According to r²SCAN+rVV10, InGeSbSe4 [No. 160] has a ΔH_f of -0.4 eV per atom.